1. double perovskite La2MgGeO6, lanthanum monovacancy (V_La), at the allowed chemical potentials that minimize its formation energy: r²SCAN with HSE06 band edges formation energy in the +3 charge state with the Fermi level at the valence band maximum 4.22 eV, formation energy in the +1 charge state with the Fermi level at the valence band maximum 4.75 eV, formation energy in the 0 charge state with the Fermi level at the valence band maximum 5.71 eV, formation energy in the -1 charge state with the Fermi level at the valence band maximum 6.89 eV, formation energy in the -2 charge state with the Fermi level at the valence band maximum 7.24 eV, formation energy in the -3 charge state with the Fermi level at the valence band maximum 8.75 eV
2. rhombohedral Sb2Te3 [R-3m, No. 166], tellurium on the antimony site (Te_Sb): HSE06 (remark: further charges may be stable) (1+/1−) level relative to the valence band maximum 0.09 eV, (1+/1−) level's depth below the conduction band minimum 0.35 eV
3. GaAs, Cl migration by the interstitial mechanism, zinc-blende, charge +1: HSE06 (remark: not checked against measurements) migration energy barrier for 3D percolation 1.22 eV
4. Ca(OH)Cl [P6_3mc, No. 186], native chlorine interstitial (Cl_i): r²SCAN with HSE06 band edges (1+/0) level relative to the valence band maximum 1.84 eV, (1+/0) level's depth below the conduction band minimum 5.06 eV, (0/1−) level relative to the valence band maximum 2.21 eV, (0/1−) level's depth below the conduction band minimum 4.68 eV